We ran r2SCAN meta-GGA on a-SiO₂/(In,Mo)Ox/a-HfO₂ (In:Mo = 50:50 in the interlayer) (remark: a learned potential made the glass) and found that its threshold voltage shift is -0.236 V, its Δt (thickness added to the stack) is 3.47 angstrom and its energy per cation relative to the crystalline oxide is 0.106 eV. When a-SiO₂/(Pr,Sc)Ox/a-HfO₂ (Pr:Sc = 75:25 in the interlayer) is calculated with r2SCAN meta-GGA (remark: a learned potential made the glass), the threshold voltage shift is -0.651 V, the Δt (thickness added to the stack) is 2.61 angstrom and the energy per cation relative to the crystalline oxide is -0.322 eV. When a-SiO₂/(Ac,Tm)Ox/a-HfO₂ (Ac:Tm = 50:50 in the interlayer) is calculated with r2SCAN meta-GGA (remark: a learned potential made the glass), the threshold voltage shift is -0.462 V, the Δt (thickness added to the stack) is 2.91 angstrom and the energy per cation relative to the crystalline oxide is -0.278 eV. We ran r2SCAN meta-GGA on amorphous SiO2/HfO2 with an oxide layer of 50% Ba and 50% Lu (remark: a learned potential made the glass) and found that its threshold voltage shift is -0.999 V, its Δt (thickness added to the stack) is 2.82 angstrom and its energy per cation relative to the crystalline oxide is -0.680 eV.